First-principles data

- Zn2Si2PAs3 (No. 5): WC formation energy -0.16 eV/atom
- TiNiCoAl (F-43m): HSE06 (remark: doubtful: a missing or small moment may come from starting with too little spin, or none) lowest optical phonon at the zone centre (negative if imaginary) 143.7 cm⁻¹
- HgZnC4N4S4 (No. 82): HSE06 calculated smallest direct gap 3.943 eV
- CaY2SnO (No. 123): LDA calculated band gap 0.00 eV
- HfCu2In (Fm-3m): HSE06 calculated band gap 0.00 eV
- Rb2AuCuSe2 (No. 12): rev-vdW-DF2 bulk modulus 17 GPa
- Ag4Sn2S2TeSe3 (No. 1): GGA-PBEsol bulk modulus 51 GPa
- Ga3Al2Bi4Sb (No. 1): PET-OMat-S (machine-learned potential) transverse speed of sound in a polycrystal 1.902 km/s, elastic Debye temperature 195.9 K
- VNbAs2P2 (No. 8), cell parameters taken from TaNbAs2P2: PBEsol+DMFT largest lasting moment of a d shell in the paramagnet 0.106 μB, largest instantaneous moment of a d shell 1.843 μB, mass enhancement of the quasiparticles 1.134
- Rb2NaTa3O9 (No. 164): r²SCAN-L electron effective mass 0.43 m_e
- Sc6O (No. 162), under 1 GPa: r²SCAN density of states within about 0.2 eV of the Fermi level 1.419 states/eV per atom
- Mg2CdZn2O5 (No. 44): PET-OMat-S (machine-learned potential) bulk modulus 114 GPa